- monoclinic ordered HfSe$_{1.5}$Te$_{0.5}$ (Pm), two-dimensional crystal, 2 layers thick: HSE06+D3 computed band gap E$_{g}$ 0.53 eV
- La2NiZnO6 (R-3), (11-20) surface, 5.5 Å film: DFT (PBEsol) E$_{vac}$ − E$_{CBM}$ 5.75 eV
- cubic diamond (carbon), (1 1 1) surface, 8.2 Å thick hydrogen-passivated film: optB88-vdW E$_{vac}$ − E$_{CBM}$ 1.27 eV
- MgGaAlSe2Te2 (P1), Bi substituting for Se (site 1 of 2), 1 in 10: r2SCAN meta-GGA substitutional energy 2.56 eV
- trigonal ZrPtSe$_{2}$Te$_{2}$ (P3m1), neutral point defect Vac$_{\mathrm{Te}}$ (site 4 of 4), 36-atom cell, μ$_{i}$ = μ$_{i}$(pure element): MACE-MPA-0 (machine-learned potential) (remark: doubtful: it includes the strain energy of another functional's geometry) energy of formation 1.46 eV
- TaS2H (R3m), neutral H interstitial, 28-atom cell, from the pure elements: rev-vdW-DF2 energy of formation 1.95 eV
- orthorhombic ordered PbS$_{0.4}$Se$_{0.6}$(0 1 0) surface (Immm), film thickness 12.1 Å: PET-OMat-S (machine-learned potential) surface energy 0.12 J/m2
- Pt2AuSn4, (0001) film, about 9 Å thick (on the ordered crystal's own axes), with Si for the outermost Sn: MVS computed band gap E$_{g}$ 0.00 eV
- monoclinic ordered HfS$_{1.5}$Te$_{0.5}$ (C2/m), two-dimensional crystal, 4 layers thick: rVV10 electronic density of states near the Fermi level (within about 0.2 eV) 0.096 states/eV per atom
- rhombohedral Ti$_{3}$W$_{4}$(0001) surface (R-3m), film thickness 19.0 Å: WC E$_{vac}$ − E$_{F}$ 4.13 eV
- orthorhombic Hg$_{3}$Zn$_{2}$SeTe$_{4}$ (Imm2), neutral point defect Vac$_{\mathrm{Hg}}$ (site 2 of 3), 30-site supercell: N12 computed electronic gap between occupied and empty levels 0.000 eV
- TaMoSe4 (Pm): rVV10 electronic density of states near the Fermi level (within about 0.2 eV) 0.592 states/eV per atom, Hill-averaged shear modulus G$_{H}$ 28.75 GPa, Young's modulus (Voigt–Reuss–Hill average) 72.14 GPa, Poisson's ratio from the Hill-averaged bulk and shear moduli 0.255